* InGaZnO$_4$ (amorphous, quench rate = 3 K/ps), Zn atom (bonded to 4 O at 1.91 to 2.24 Å), pristine structure from quench run 3: DFT (r2SCAN) (remark: such values missed their lab check; a learned potential made the glass; the sign means little, as η is near 1) quadrupole coupling C_Q of ⁶⁷Zn -32.1 MHz, field-gradient asymmetry η 0.94